hybrid DFT (HSE06) predicts that Au incorporated on the Mg sublattice (4-fold site) in Mg9Si5 (#176) (1 in every 18 substituted) (remark: doubtful: it includes the strain energy of another functional's geometry) has a substitution energy of 0.1 eV.
DFT (r2SCAN) gives Bi incorporated on the Te sublattice in ordered PbSe0.75Te0.25 (#123) (1 in every 4 substituted) a substitution energy of 1.7 eV.
DFT (PBEsol) predicts that P incorporated on the C sublattice (next to 4 Si) in WSi2C3 (#156) (1 in every 12 substituted) has a substitution energy of 0.9 eV.
DFT (PBEsol) predicts that As incorporated on the N sublattice (site 3 of 4) in ordered Sc0.875Al0.125N (#10) (1 in every 16 substituted) (remark: doubtful: this method may have relaxed the cell to another structure than the given one) has a substitution energy of 5.0 eV.